Crystal & Symmetry & Functional & Remark & Magnetization M [μB per atom] \\
\hline
Ca$_{4}$NiO$_{5}$ & C2/m, no. 12 & DFT-r2SCAN & the magnetic order is undecided & 0.2 \\
Li$_{2}$BaSiS$_{4}$ & I-42m, no. 121 & DFT-r2SCAN & - & 0.0 \\
Ni$_{5}$Ge$_{3}$ & C2/c, no. 15 & DFT-r2SCAN & - & 0.0 \\
TaNbN2 & P3m1 & DFT-r2SCAN & - & 0.0 \\
TaSi$_{2}$P$_{4}$ & P6$_{3}$/mmc, no. 194 & r²SCAN+D4 & - & 0.0 \\
BaRe2O8 & Fddd & DFT-r2SCAN & - & 0.0 \\
Tl2TiO3 & Pnma & r²SCAN+rVV10 & - & 0.0 \\
Ti4N3 & Cmmm & DFT-r2SCAN & - & 0.0 \\
Ca$_{2}$Sc$_{4}$O$_{7}$ & P-1, no. 2 & DFT-r2SCAN & - & 0.0 \\
Ni$_{2}$SbTe$_{2}$ & P6$_{3}$/mmc, no. 194 & r²SCAN+rVV10 & - & 0.0 \\
PbV$_{4}$O$_{9}$ & P4/n, no. 85 & r²SCAN+U & - & 0.0 \\
YGaH & Cmcm, no. 63 & DFT-r2SCAN & - & 0.0 \\
La$_{3}$BiThO$_{4}$Te & Pm, no. 6 & DFT-HSE06 & - & 0.0 \\
Sc$_{2}$Sb & P4/nmm, no. 129 & r²SCAN+rVV10 & the magnetic order is undecided & 0.1 \\
NaAlTe$_{2}$ & I4/mcm, no. 140 & r²SCAN+rVV10 & - & 0.0 \\
BaCaCeO$_{4}$ & Pmc2$_{1}$, no. 26 & DFT-r2SCAN & - & 0.0 \\